Calculated properties

LaMgFe2Al7 (space group Pbam) / DFT (r2SCAN) / formation energy: -0.32 eV/atom
Li<sub>2</sub>PbThSe<sub>4</sub> (space group P2/m, #10) / r²SCAN+rVV10 / electron density of states mass: 1.3 m_e / effective density of conduction states at 300 K: 3.6e+19 per cm³ / distance to the next conduction band: 0.46 eV / hole mass: 0.67 m_e / hole density of states mass: 1.9 m_e / effective density of valence states at 300 K: 6.6e+19 per cm³
FrPaCl<sub>6</sub> (space group R-3m, #166) / r²SCAN+rVV10 / electron density of states mass: 32 m_e / effective density of conduction states at 300 K: 4.6e+21 per cm³ / distance to the next conduction band: 0.27 eV / hole mass: 2.9 m_e / hole density of states mass: 6.7 m_e / effective density of valence states at 300 K: 4.4e+20 per cm³
Ba<sub>2</sub>NiCuN (space group P4/mmm, #123) / DFT (r2SCAN) / interband ε2 (3 eV): 8.7 / interband ε2 (5 eV): 3.1